{"compound": "NH2/NH-terminated β-Si3N4(0001) (6.0 NH2 nm⁻², 6.0 NH nm⁻²)", "system": "reaction N-SiH2(NEt2)* + NH2 → N-SiH2(NH2)* + NEt2 (ligand's substitution by a radical; following N-H* + SiH2(NEt2)2 → N-SiH2(NEt2)* + HNEt2; the grafted Si is bonded to one NH of the surface), 1.50 nm² slab cell", "method": "transition-state theory on HSE06-D3(BJ)//r2SCAN+rVV10 with a CCSD(T) cluster correction", "remark": "not checked against measurements", "log10(k/s⁻¹) from the start of the reaction path at 300 °C": 7.7, "log10(k/s⁻¹) from the start of the reaction path at 400 °C": 8.2}
{"compound": "low-cristobalite SiO2(101) with 4.9 single silanol groups per square nanometre", "system": "reaction O-Ni(dmap)* + H2O → O-Ni(OH)* + Hdmap (co-reactant's ligand exchange; following O-H* + Ni(dmap)2 → O-Ni(dmap)* + Hdmap; the grafted Ni is bonded to one O of the surface; dmap = 1-dimethylamino-2-propoxo), 1.63 nm² slab cell", "method": "transition-state theory on ωB97M-V//r2SCAN+rVV10", "remark": "r2SCAN+rVV10 missed its lab check on barriers; a higher saddle may lie on the way; the products lie above the transition state; the reference surface isn't in its lowest form; the reference surface relaxed to a lower form", "log10 of the rate coefficient in s⁻¹ for crossing the barrier out of the adsorbed state at 400 °C": 9.7}